Computed values

[one-shot HSE06 on r²SCAN+rVV10 orbitals and geometries] a free-standing (001) film of 6 cation layers cut from polar orthorhombic (Pca21) Hf0.5Zr0.5O2, polar axis c, Hf and Zr in alternate planes, with 1 H2O taken up on each face and 1 × (H⁺ taken off on the positive face and H⁺ added on the negative face) per 26 Å² cell (remark: not checked against measurements; rough, as the bare film leaves this phase): energy change per cell on H₂O uptake, relative to the bare film (negative if favourable) = -2.017 eV